Calculated properties

Calculations on rhombohedral Bi2Ge7Te10 (space group R3m) with r2SCAN+rVV10 yield a ΔE vs. competing phases of 40 meV atom⁻¹ and an energy of cohesion of 3.17 eV atom⁻¹.
With DFT (r2SCAN), we obtain for tetragonal ReMnGe3 (space group P-4c2) an average volume per atom of 15.4 A^3/atom.
With DFT (r2SCAN), we obtain for Sr2La2MoO8 (space group C2/m) a total magnetic moment per atom of 0.00 Bohr magnetons per atom.
With r2SCAN+U+rVV10, we obtain for trigonal NiMn12Cl26 (space group P-3) an average volume per atom of 22.2 A^3/atom.
Calculations on FeTi2O5 (space group P1) with r2SCAN+U yield a ρ of 4.46 g cm⁻³ and a ΔE vs. competing phases of 35 meV atom⁻¹.
Calculations on CoBrCl (space group I212121) with r2SCAN+U+rVV10 yield an average volume per atom of 26.6 A^3/atom.
Calculations on triclinic K2GdCuMo2O10 (space group P-1) (compare: mixture) with LDA against the same mixture yield an E(compound) − E(competing-phase mixture) in DFT-LDA of 33 meV atom⁻¹.
With r2SCAN+rVV10, we obtain for hexagonal LaAuSn (space group P6_3mc) an average volume per atom of 25.9 A^3/atom.
Calculations on tetragonal KFeNiAs2 (space group P4/nmm) with DFT (r2SCAN) yield an average volume per atom of 20.9 A^3/atom.
With RPBE, we obtain for hexagonal Hf9Se (space group P-6m2) (compare: mixture) a volume calculated with the RPBE functional of 22.74 A^3/atom and a ΔE_f (RPBE) of -0.184 eV atom⁻¹.
With r2SCAN+U, we obtain for rhombohedral Sr5La2Mn2O10 (space group R-3m) an average volume per atom of 16.3 A^3/atom.
Calculations on hexagonal potassium bismuthide (space group P6_3/mmc) with G₀W₀@r2SCAN (with r2SCAN's spin-orbit coupling added) yield a theoretical smallest direct gap from G0W0 with spin-orbit coupling of 0.36 eV and a theoretical energy difference between the lowest direct and fundamental quasiparticle gaps (G₀W₀ including spin–orbit coupling) of 0.00 eV.